Si (Fd3̄m), Zr on Si's site at the 90° Shockley partial, Burgers vector 1/6⟨112⟩, line along ⟨110⟩, glide plane (111), core structure: glide set, with the double-period reconstruction, one defect per 15.4 Å of line | r2SCAN meta-GGA | dNN(Zr) at the dislocation core, q = 0 2.61 angstrom | net atomic charge of Zr at the dislocation core from Löwdin population analysis, charge state 0 0.50 e | separation between the most favourable binding site and the centre of the dislocation core in charge state 0 2.3 angstrom | Voronoi excess volume, before segregation, of its most favourable core site at charge 0 -2.7 %